Formula  Symmetry  Functional  Cell volume per atom [Å^3/atom]
PCl2F  Pnma  r²SCAN+D4  25